r²SCAN+rVV10 with HSE06 band edges run on P-6m2 WN(10-10) on I4/mcm CsN3(110) (remark: this method failed a lab check: a barrier's change between two metals on one substrate) finished: n-type SBH = 4.85 eV, p-type SBH = 0.55 eV
r²SCAN+rVV10 with HSE06 band edges run on Sr(111) on a SrF2(110) (fluorite structure) substrate finished: n-type SBH = 1.15 eV
r²SCAN with HSE06 band edges run on TiGe2 on BAs(110) (remark: this method failed a lab check: a barrier's change between two contacts on one III–V crystal; this method failed a lab check: a barrier's change between two nitrides or other such compounds on Si or Ge) finished: n-type SBH = 1.25 eV, p-type SBH = 0.51 eV
r²SCAN+rVV10 with HSE06 band edges run on SrZnO2(001) contacted by WN(0001) (remark: this method failed a lab check: a barrier's change between two metals on one substrate) finished: n-type SBH = 0.21 eV, p-type SBH = 3.64 eV
r²SCAN+rVV10 with HSE06 band edges run on 1L WSSe (S side down) on a PdTe2 electrode (remark: this method failed a lab check: a barrier's change between two contacts, against spectra) finished: n-type SBH = 0.78 eV, p-type SBH = 1.15 eV
r²SCAN+rVV10 with HSE06 band edges run on 1L GaS on a Rh(111) electrode (remark: this method failed a lab check: a barrier's change between two contacts, against spectra) finished: n-type SBH = 1.002 eV, p-type SBH = 2.273 eV
r²SCAN with HSE06 band edges run on Zr2Cu on Ge(110) (remark: this method failed its lab check) finished: n-type SBH = 0.53 eV, p-type SBH = 0.12 eV
r²SCAN+rVV10 with HSE06 band edges run on NdOBr(001) contacted by V2AlC(0001) (remark: this method failed a lab check: a barrier's change between two metals on one substrate; 4f levels left out) finished: n-type SBH = 1.64 eV, p-type SBH = 3.86 eV
r²SCAN with HSE06 band edges run on HfSn on SiGe(110) (remark: this method failed its lab check) finished: n-type SBH = 0.40 eV, p-type SBH = 0.64 eV
r²SCAN with HSE06 band edges run on V on AlGaAs2(001) (remark: this method failed a lab check: a barrier's change between two contacts on one III–V crystal; this method failed a lab check: a barrier's change between two nitrides or other such compounds on Si or Ge) finished: n-type SBH = 1.06 eV, p-type SBH = 0.68 eV
r²SCAN with HSE06 band edges run on WSi2 on AlGaAs2(110) (remark: this method failed a lab check: a barrier's change between two contacts on one III–V crystal; this method failed a lab check: a barrier's change between two nitrides or other such compounds on Si or Ge) finished: n-type SBH = 0.87 eV, p-type SBH = 0.87 eV
r²SCAN+rVV10 with HSE06 band edges run on Au(001) on a HfSiO4(101) (zircon structure) substrate finished: n-type SBH = 4.40 eV
r²SCAN+rVV10 with HSE06 band edges run on BaZrO3(100) contacted by NiB(010) (remark: this method failed a lab check: a barrier's change between two metals on one substrate) finished: n-type SBH = 1.30 eV, p-type SBH = 3.38 eV
r2SCAN meta-GGA run on substitutional La on the Ti site at the C49-TiSi2(021)/Si(110) interface, impurity sheet density 1.19×10¹⁴ cm⁻² (remark: an idealized interface; this method failed its lab check) finished: electron SBH = 0.38 eV, p-type SBH = 0.40 eV
r²SCAN with HSE06 band edges run on PdCoO2 on β-Ga2O3(010) (remark: this method failed its lab check) finished: n-type SBH = 1.25 eV, p-type SBH = 2.94 eV; vs observed: PdCoO2 on Ga2O3 (β): Schottky barrier for electrons 1.78 eV (single crystal, (-201) face, after 10^8 switching cycles)
r²SCAN with HSE06 band edges run on PtSb on ZnO(000-1) (remark: this method failed its lab check) finished: n-type SBH = 0.53 eV, p-type SBH = 1.97 eV
r²SCAN+rVV10 with HSE06 band edges run on NiAl(110) on a ZrO2(101) (tetragonal zirconia structure) substrate finished: n-type SBH = 1.55 eV
r²SCAN with HSE06 band edges run on YH2 on F-terminated diamond(111) (remark: this method failed its lab check) finished: n-type SBH = 0.23 eV, p-type SBH = 5.07 eV
HSE06 hybrid DFT run on Al_Si substitutional impurity at the TiSi(001)∥Si(111) interface, impurity sheet density 1.95×10¹⁴ cm⁻² (remark: a nearly equal site gives another shift; an idealized interface; the same calculation in r2SCAN failed its lab check) finished: electron SBH = 0.82 eV, p-type SBH = 0.33 eV
r²SCAN with HSE06 band edges run on Ag3Sn on 6H-SiC(000-1) (remark: this method failed its lab check) finished: n-type SBH = 2.52 eV, p-type SBH = 0.39 eV
r²SCAN with HSE06 band edges run on CoSi2 on CdSe(0001) (remark: this method failed a lab check: a barrier's change between two contacts on one III–V crystal; this method failed a lab check: a barrier's change between two nitrides or other such compounds on Si or Ge) finished: n-type SBH = 0.35 eV, p-type SBH = 1.06 eV
r²SCAN+rVV10 with HSE06 band edges run on AlF3(01-12) contacted by TiRu(100) (remark: this method failed a lab check: a barrier's change between two metals on one substrate) finished: n-type SBH = 3.33 eV, p-type SBH = 7.41 eV
r²SCAN with hybrid band edges run on a-Ti0.6Sn0.4O2/GaN (remark: a learned potential made the glass; this method failed a lab check: barrier for electrons) finished: conduction band offset (insulator minus the semiconductor) = 0.344 eV
r²SCAN+rVV10 with HSE06 band edges run on Ba2PdF6(100) contacted by ScPt3(100) (remark: this method failed a lab check: a barrier's change between two metals on one substrate) finished: n-type SBH = 1.12 eV, p-type SBH = 2.91 eV
r²SCAN with HSE06 band edges run on Nb3Os on ZnO(10-10) (remark: this method failed its lab check) finished: n-type SBH = 0.02 eV, p-type SBH = 2.48 eV
r²SCAN+rVV10 with HSE06 band edges run on 1L ZrS2 on a ZrSiS electrode (remark: this method failed a lab check: a barrier's change between two contacts, against spectra) finished: n-type SBH = 0.268 eV, p-type SBH = 1.718 eV
r²SCAN+rVV10 with HSE06 band edges run on Cd(0001) on a BP(110) (zinc blende structure) substrate finished: n-type SBH = 1.34 eV
r²SCAN+rVV10 with HSE06 band edges run on 1L WSSe (Se side down) on a PtTe2 electrode (remark: this method failed a lab check: a barrier's change between two contacts, against spectra) finished: n-type SBH = 1.047 eV, p-type SBH = 0.883 eV
r²SCAN+rVV10 with HSE06 band edges run on monolayer SnSe on VTe2 (remark: this method failed a lab check: a barrier's change between two contacts, against spectra) finished: n-type SBH = 1.341 eV, p-type SBH = 0.204 eV
r²SCAN with HSE06 band edges run on Ru on CdS(10-10) (remark: this method failed a lab check: a barrier's change between two contacts on one III–V crystal; this method failed a lab check: a barrier's change between two nitrides or other such compounds on Si or Ge) finished: n-type SBH = -0.03 eV, p-type SBH = 2.20 eV; vs observed: Ru on CdS: Schottky barrier for electrons 1.28 eV (n-type, in air)
r²SCAN with HSE06 band edges run on GdSi on SiGe(001) (remark: 4f levels left out) finished: n-type SBH = 0.48 eV, p-type SBH = 0.55 eV
r²SCAN with HSE06 band edges run on NbRh3 on InP(110) (remark: this method failed its lab check) finished: n-type SBH = 0.52 eV, p-type SBH = 0.81 eV